First-principles data

K2ScInI4Br2 (space group P-1) by DFT-LDA => volume per atom 36.7 A^3/atom